We ran r²SCAN on lithium incorporated on the zinc sublattice (LiZn) in Zn₂Mg₂SrGe₂ (R3̄m) (site fraction 1/8) (remark: doubtful) and found that its electronic DOS in a window of about ±0.4 eV centered on the Fermi energy is 0.201 states/eV per atom.
We ran r2SCAN+SOC on arsenic incorporated on the tellurium sublattice (AsTe) in SnPd₇P₂Te₂ (I4/mmm) (site fraction 1/4) (remark: doubtful: the average over energy may be far from the value at the Fermi level itself, and can even change the other way) and found that its electronic DOS in a window of about ±0.4 eV centered on the Fermi energy is 0.370 states/eV per atom.
When a neutral aluminum-on-carbon antisite (AlC) in Al₂C (P6₃/mmc) (supercell of 54 atoms) is calculated with HSE, the electronic DOS in a window of about ±0.4 eV centered on the Fermi energy is 0.126 states/eV per atom.
When a neutral vacancy on the lanthanum sublattice (VLa) in RhLaSb₂ (C2/m) (supercell of 32 atoms) is calculated with HSE, the electronic DOS in a window of about ±0.4 eV centered on the Fermi energy is 0.538 states/eV per atom.
We ran r2SCAN+rVV10 on RuCoW₈Ta₁₀ (I4/mmm) and found that its electronic DOS in a window of about ±0.4 eV centered on the Fermi energy is 0.621 states/eV per atom and its energy relative to the composition-weighted average of Ta₅W₄Ru and Ta₅W₄Co in their P4/mmm forms is 7.816 meV per atom.
When a neutral vacancy on the zirconium sublattice (VZr) in PdTiZr (P4/mmm) (supercell of 54 atoms) is calculated with GGA-PBEsol, the electronic DOS in a window of about ±0.4 eV centered on the Fermi energy is 0.875 states/eV per atom.
We ran HSE06+D3(BJ) on the neutral tellurium self-interstitial (Teᵢ) in 2H-NbTe₂ (supercell of 24 atoms) and found that its electronic DOS in a window of about ±0.4 eV centered on the Fermi energy is 0.327 states/eV per atom.
When Hg substituting for Al in B2 CoAl (Pm-3m) (1 in 16) is calculated with HSE, the electronic DOS in a window of about ±0.4 eV centered on the Fermi energy is 0.183 states/eV per atom.